{"compound": "methylated amorphous SiO2 (a model of SiOCH), with 2.8 Si-CH3 and 1.4 OH per nm²", "system": "reaction O-[C4H12NSi]* + MoO2Cl2 → O-MoOCl2(O[C4H12NSi])* at a full inhibitor layer of bis(dimethylamino)dimethylsilane (bound by SiMe2(NMe2)2 + H* → SiC4H12N* + C2H7N; 0.7 per nm²), 1.45 nm² cell", "method": "rev-vdW-DF2//r2SCAN+rVV10", "remark": "not checked against measurements; one patch of a glass that a learned potential made; the slab may have a lower form", "ΔE, separated reactants → adsorbed products [eV]": -0.20}